Simulation summary

At the DFT (r2SCAN) level, orthorhombic LuIrGe in Pnma, orthorhombic (wavelength: 633, thickness: 10) shows a C* of 0.00, a solar absorptance of a flat surface of 53 %, a light transmittance τ$_v$ for a 10-nm-thick layer of 30 % and a width of the energy window where the principal components of Re ε differ in sign of 0.00 eV.